Simulation summary

C15 NbCo2 (space group Fd-3m), Pb substituting for Co, 1 in 16
functional: HSE06
average DOS within approximately ±0.4 eV of the Fermi level: 0.748 states/eV per atom

tetragonal Ga₄ZnAu₃La₂ (space group P4̄m2, tetragonal), indium at the gallium position (In_Ga) (site 1 of 3), substituted fraction x = 1/16
functional: AM05
average DOS within approximately ±0.4 eV of the Fermi level: 0.476 states/eV per atom

rhombohedral CuYF₆ (space group R3̄, rhombohedral), neutral antisite yttrium on the copper sublattice (Y_Cu), 32-atom supercell
functional: r2SCAN
avg. 1NN radial relaxation around the defect (+ outward, − inward): 0.235 Å
maximum displacement of a host atom from its unrelaxed position: 0.319 Å

monoclinic In₅N₂PAs₂ (space group Cm, monoclinic), antimony at the arsenic position (Sb_As), substituted fraction x = 1/6
functional: optPBE-vdW
average DOS within approximately ±0.4 eV of the Fermi level: 0.063 states/eV per atom

monoclinic Ti₂Te₃ (space group C2/m, monoclinic)
functional: HSE06
remark: doubtful: it includes the strain energy of another functional's geometry
enthalpy of formation: -0.79 eV atom⁻¹

Mn3Ni2 (space group P4/mmm)
functional: PET-OMat-S (machine-learned potential)
remark: without LO-TO splitting
highest phonon wavenumber at q = 0 (without LO–TO splitting): 275 1/cm

monoclinic In₂CuS₂Se₂ (space group C2, monoclinic), neutral antisite selenium on the copper sublattice (Se_Cu), 35-atom supercell, elemental reference states
functional: r2SCAN
energy of formation: 1.48 eV

cubic In₇Co₃ (space group Im3̄m, cubic), neutral antisite cobalt on the indium sublattice (Co_In) (7-fold site), 40-atom supercell
functional: AM05
average DOS within approximately ±0.4 eV of the Fermi level: 0.909 states/eV per atom
near-EF spin polarization: -46.72 %
total spin moment ms of the cell: 10.95 μ_B
highest spin moment of any atom: 1.775 μ_B

Sc3Ga2N5, (001) film, about 8 Å thick ({110} on the underlying cubic axes), with As for the outermost N
functional: HSE06
calculated VBM–CBM gap: 0.00 eV

hexagonal GaZnBa (space group P6₃/mmc, hexagonal), neutral antisite zinc on the gallium sublattice (Zn_Ga), 24-atom supercell
functional: HSE06
average DOS within approximately ±0.4 eV of the Fermi level: 0.672 states/eV per atom

rhombohedral CuCo₃ (112̄0) surface (space group R3̄m, rhombohedral), slab thickness = 7.4 Å
functional: AM05
calculated VBM–CBM gap: 0.00 eV

Pd4Au3 (space group Immm), (010) surface, 3.9 Å film
functional: r2SCAN
E_surf: 1.55 J/m²

TiRu3Al2 (space group Cmmm), (010) surface, 6.3 Å film
functional: HSE06
average DOS within approximately ±0.2 eV of the Fermi level: 0.360 states/eV per atom

orthorhombic Pb₃S₂Se (100) surface (space group Immm, orthorhombic), slab thickness = 8.4 Å
functional: SG4
ionisation energy: 4.48 eV

tetragonal Pd₂RbCs₃H₈ (space group P4̄, tetragonal)
functional: SCAN
remark: doubtful: it includes the strain energy of another functional's geometry
mixing enthalpy with respect to P42/mnm Cs₂PdH₄ and P42/mnm Rb₂PdH₄: 2.733 meV/atom

trigonal Zn₂LaBaSi₂ (space group P3̄m1, trigonal), gallium at the zinc position (Ga_Zn), substituted fraction x = 1/8
functional: WC
remark: doubtful: it includes the strain energy of another functional's geometry
ΔE_sub: -0.48 eV